Simulation summary

optB88-vdW//rev-vdW-DF2 predicts that MoI2(ads) → MoI(ads) + I(ads) on Mo(110) at a N precoverage of 10.7 nm⁻² (simulation cell of 1.12 nm² in the surface plane) (remark: the same calculation in rev-vdW-DF2 missed its lab check on clean surfaces' barriers; the layer has a lower arrangement that the search missed; the barrier may be too high, as the path starts above the reactants' lowest state; the layer rearranges into a higher form than its reference, and a lower one may exist) has an energy of the transition state less that on the clean surface, both relative to the gas of 1.68 eV. optB88-vdW//rev-vdW-DF2 predicts that the reaction Ru(chd)(CO)3* → Ru(cyclo[CH2CHCHCHCHCH])(CO)3* + H* on Ru(0001) precovered with 5.0 O per nm² (1.59 nm² cell, chd: 1,3-cyclohexadiene) (remark: the same calculation in rev-vdW-DF2 missed its lab check on clean surfaces' barriers; the barrier may be too high, as the path starts above the reactants' lowest state; it binds differently on the clean surface) has an energy of the transition state less that on the clean surface, both relative to the gas of 1.20 eV. RPBE//rev-vdW-DF2 gives the reaction Rh(acac)3* → Rh(CH3C(O)CHC(CH2)O)(acac)2* + H* on Rh(111) precovered with 23.5 B per nm² (1.57 nm² cell, acac: acetylacetonate) (remark: the layer has a lower arrangement that the search missed; the surface itself rearranges; the search may have missed a lower arrangement of the layer; the clean surface's cell may differ in width) an energy of the transition state less that on the clean surface, both relative to the gas of -0.45 eV. optB88-vdW//rev-vdW-DF2 predicts that the reaction HCl* → Cl* + H* on Al-terminated θ-CuAl2(001) precovered with 5.5 Cl per nm² (1.46 nm² cell) (remark: the same calculation in rev-vdW-DF2 missed its lab check on clean surfaces' barriers; the clean surface's value is doubtful) has an energy of the transition state less that on the clean surface, both relative to the gas of 0.14 eV. optB88-vdW//rev-vdW-DF2 predicts that the elementary step CH2* → CH* + H* on CH-precovered Ir(111) (7.8 CH/nm²) (simulation cell of 1.03 nm² in the surface plane) (remark: the same calculation in rev-vdW-DF2 missed its lab check on clean surfaces' barriers; the clean surface's value is doubtful) has an energy of the transition state less that on the clean surface, both relative to the gas of 0.58 eV. rev-vdW-DF2 gives the reaction AlH3(N(CH3)3)* → AlH2(N(CH3)3)* + H* on Al/Ni-terminated NiAl(110) precovered with 1.8 (Cp) per nm² (simulation cell of 1.64 nm² in the surface plane) (remark: this method missed its lab check on clean surfaces' barriers; the clean surface's cell may differ in width) an energy of the transition state less that on the clean surface, both relative to the gas of 0.18 eV. r2SCAN+rVV10//rev-vdW-DF2 predicts that the reaction SiH2Cl2* → SiHCl2* + H* on Si-terminated CoSi2(111) precovered with 16.1 Si per nm² (1.12 nm² cell) (remark: the same calculation in rev-vdW-DF2 missed its lab check on clean surfaces' barriers; the clean surface's value is doubtful; it binds differently on the clean surface) has an energy of the transition state less that on the clean surface, both relative to the gas of 0.33 eV. RPBE//rev-vdW-DF2 gives the elementary step SiH3Cl* → SiH2Cl* + H* on NiSi(111) (Ni/Si termination, Si precoverage 2.6 nm⁻²) (simulation cell of 1.16 nm² in the surface plane) (remark: the clean surface's value is doubtful; it binds differently on the clean surface) an energy of the transition state less that on the clean surface, both relative to the gas of 0.22 eV.